We ran r2SCAN with HSE06 band edges on Pd on Zr's site in monoclinic ZrO2 (space group P21/c) (remark: less sure for a partly filled d or f shell; a charge may not be stable; the host's gap may be too narrow) and found that its acceptor ionization energy (−/0) is 2.48 eV, its trap depth E$_{c}$ − E$_{t}$ (−/0) is 2.72 eV, its trap level E$_{t}$ − E$_{v}$ (2−/−) is 2.51 eV and its trap depth E$_{c}$ − E$_{t}$ (2−/−) is 2.70 eV. When a Ga atom (bonded to 4 O at 1.80 to 1.88 Å) in amorphous In-Ga-O with In:Ga = 1:1 (defect-free, quenched sample 4) is calculated with LAK on r2SCAN geometries (remark: such values missed their lab check; a learned potential made the glass), the ⁷¹Ga quadrupolar coupling constant C_Q is 8.2 MHz. We ran HSE06 on Ru on W's site in WO3 (space group P21/c) and found that its nearest-neighbour Ru–O distance, charge state +2 is 1.68 angstrom, its distance of the Ru atom from the lattice site, charge +2 is 0.13 angstrom, its nearest-neighbour Ru–O distance, charge state +1 is 1.67 angstrom, its distance of the Ru atom from the lattice site, charge +1 is 0.07 angstrom, its nearest-neighbour Ru–O distance, charge state 0 is 1.70 angstrom and its distance of the Ru atom from the lattice site, charge 0 is 0.11 angstrom. We ran r2SCAN+rVV10 on the etch reaction FeCl2(s) + CO(g) → FeCl2(CO)(g) of crystalline FeCl$_{2}$ (space group C2/m) and found that its overall reaction energy, normalized per atom removed is 1.20 eV. We ran HSE06 on r2SCAN geometries on an O atom (bonded to 1 In, 1 Ga and 1 Zn; 3.55 Å from the defect) at an O vacancy (charge 0; the missing O was bonded to 1 In, 2 Ga and 1 Zn; nearest metals In at 1.2 Å, Ga at 1.7 Å, Ga at 2.3 Å, Zn at 2.6 Å and In at 3.6 Å) in melt-quenched amorphous InGaZnO$_{4}$ (quench rate 270 K/ps) (remark: such values missed their lab check; a learned potential made the glass) and found that its ¹⁷O NMR quadrupolar coupling parameter C_Q is 4.83 MHz. We ran r2SCAN ΔSCF on r2SCAN+rVV10 geometries on an I atom (in ISi; bonded to Si) of reacted SiI4 (split into ISi (on Cu) and 3 × I (on Cu)) on adsorbate-free Cu (111) facet (coverage 1.14 per nm²) (remark: not checked against measurements; other products may be lower) and found that its I 3d5/2 initial-state shift vs. Si-bound I in SiI$_{4}$(g), adsorbate-free surface work function added is 0.15 eV. We ran transition-state theory on r2SCAN+rVV10 on the reaction O-H* + MoOCl4 → O-MoOCl3* + HCl on model Ru native oxide: disordered RuO$_{2}$ overlayer on Ru(0001), 3.8 OH per nm² (1.57 nm² cell, gas at 10 Pa) (remark: this method missed its lab check on sticking probabilities; includes a rearrangement of the surface; its electronic state is in doubt; one patch of a glass that a learned potential made; other bonds change too; with estimated vibrations) and found that its log10 of the site-normalised net rate (s⁻¹) at 150 °C, parallel reactions not considered is 2.9, its log10 of the site-normalised net rate (s⁻¹) at 250 °C, parallel reactions not considered is 4.1, its log10 of the site-normalised net rate (s⁻¹) at 350 °C, parallel reactions not considered is 4.1 and its log10 of the site-normalised net rate (s⁻¹) at 450 °C, parallel reactions not considered is 4.1. We ran ωB97X-D3(BJ) on gaseous SiH(OEt) (name: ethoxohydridosilicon) and found that its energy of zero-point vibrations is 2.133 eV.